First-principles data

[DFT-LDA] GaBN2 (space group P-6m2) (remark: doubtful: it relaxed to a cell whose proportions differ from the given one's by over 8%): volume per atom = 12.1 A^3/atom